Within DFT-PBEsol, the hafnium niobium vanadium oxide HfNb₂VO₈ [P2/m] is found to have an average nearest-neighbor distance around Nb (CN = 6) of 2.019 Å.
the tantalum niobium oxide TaNbO₅ [P2/m] was studied in DFT-PBEsol, where its average nearest-neighbor distance around Nb (CN = 6) equals 1.995 Å.
Within DFT-PBE, Lu6TaNbO14 [C2/m] is found to have an average nearest-neighbor distance around Nb (CN = 6) of 1.969 Å and an average nearest-neighbor distance around Ta (CN = 6) of 1.974 Å.
Within DFT-PBEsol, the tantalum niobium phosphide TaNb₃P₄ [C2] is found to have an average nearest-neighbor distance around Nb (CN = 6) of 2.521 Å and an average nearest-neighbor distance around Ta (CN = 6) of 2.521 Å.
Within DFT-PBE, LN (LiNbO₃) [C2/m] is found to have an average nearest-neighbor distance around Nb (CN = 6) of 2.003 Å.
Ti2TaNbV2N6 [C2] was studied in DFT-r2SCAN, where its average nearest-neighbor distance around Nb (CN = 6) equals 2.179 Å and its average nearest-neighbor distance around Ta (CN = 6) equals 2.138 Å.